Simulation summary

| Crystal | Symmetry | Case | Method | Remark | Result |
|---|---|---|---|---|---|
| diamond cubic Si | Fd-3m | interstitial H | HSE06 | - | transition level above valence band (+1/-1) 0.81 eV; transition level below conduction band (+1/-1) 0.34 eV |
| AgCuCdGeSe4 | I-4 | Sb on Ge's site | HSE06 | - | transition level above valence band (+1/0) 0.76 eV; transition level below conduction band (+1/0) 0.05 eV |
| Si$_5$O(PO$_4$)$_6$ (silicon oxide phosphate) | R-3, rhombohedral | manganese-for-silicon substitution (MnSi), 6c site (0, 0, 0.43) | r2SCAN with HSE06 band edges | further charges may be stable | transition level above valence band (+1/0) 1.35 eV; transition level below conduction band (+1/0) 6.50 eV |
| chalcopyrite CuBSe$_2$ | - | missing selenium atom (VSe) | DD-RSH-CAM | further charges may be stable | transition level above valence band (+2/0) 0.53 eV; transition level below conduction band (+2/0) 2.12 eV; transition level above valence band (0/-1) 1.11 eV; transition level below conduction band (0/-1) 1.55 eV; transition level above valence band (-1/-2) 1.75 eV; transition level below conduction band (-1/-2) 0.91 eV |
| Na$_3$VO$_4$·3H$_2$O | R3, rhombohedral | missing oxygen atom (Va$_\text{O}$), on the 3a site, fractional coordinates 0, 0, 0.81 | DD-RSH-CAM | further charges may be stable | transition level above valence band (+2/+1) 4.76 eV; transition level below conduction band (+2/+1) 3.88 eV; transition level above valence band (+1/0) 5.52 eV |
| Al$_4$Sb$_3$As | P-43m, cubic | oxygen-for-arsenic substitution (OAs) | DD-RSH-CAM | - | transition level above valence band (+1/-1) 0.81 eV; transition level below conduction band (+1/-1) 0.66 eV |
| Ca$_4$PdN$_2$ | Cmcm, orthorhombic | missing nitrogen atom (VN) | HSE06 | further charges may be stable | transition level above valence band (+2/+1) 0.18 eV; transition level below conduction band (+2/+1) 0.58 eV |
| Ge$_3$TeSe$_2$ | P3m1, trigonal | fluorine-for-tellurium substitution (FTe) | HSE06 | - | transition level above valence band (+1/-1) 0.49 eV; transition level below conduction band (+1/-1) 0.21 eV |
| GaAg₂BO₄ | I4̄ | Ho atom occupying an Ag lattice site, site 2a at 0 0 0 | r2SCAN with HSE06 band edges | further charges may be stable; 4f levels left out | transition level above valence band (+1/0) 2.04 eV |
| hexagonal antiperovskite Ba3SbN | P63/mmc | Tm on Ba's site | r2SCAN+rVV10 with HSE06 band edges | further charges may be stable; 4f levels left out | transition level above valence band (+1/0) 1.43 eV |
| In$_3$AlSb$_4$ | P-43m, cubic | antimony-on-aluminum antisite defect (SbAl) | DD-RSH-CAM | - | transition level above valence band (+2/+1) 0.41 eV; transition level below conduction band (+2/+1) 0.51 eV; transition level above valence band (+1/0) 0.72 eV; transition level below conduction band (+1/0) 0.20 eV |
| alpha-yttrium sulfide fluoride | - | sulfur self-interstitial (S$_\text{i}$) | HSE06 | further charges may be stable | transition level above valence band (+4/+2) 0.23 eV; transition level below conduction band (+4/+2) 2.05 eV; transition level above valence band (+2/0) 0.70 eV; transition level below conduction band (+2/0) 1.58 eV |
| Sr5CaAl2O8F2 | Fmm2 | Al vacancy | HSE06 | further charges may be stable | transition level above valence band (+3/+2) 0.75 eV |
| In2AsP | P-4m2 | As on In's site | HSE06 | further charges may be stable | transition level above valence band (+2/+1) 0.45 eV; transition level below conduction band (+2/+1) 0.44 eV; transition level above valence band (+1/0) 0.74 eV; transition level below conduction band (+1/0) 0.14 eV |
| Ca$_4$GeP$_4$ | P4$_2$/nmc, tetragonal | germanium-on-calcium antisite defect (GeCa) | HSE06 | further charges may be stable | transition level above valence band (+2/0) 0.51 eV; transition level below conduction band (+2/0) 0.30 eV |
| Al7BN8 | Cm | N on Al's site, site 4b at 0.26 0.25 0.51 | HSE06 | - | transition level above valence band (+2/+1) 1.78 eV; transition level below conduction band (+2/+1) 3.27 eV; transition level above valence band (+1/0) 2.47 eV; transition level below conduction band (+1/0) 2.59 eV; transition level above valence band (0/-1) 2.74 eV; transition level below conduction band (0/-1) 2.31 eV |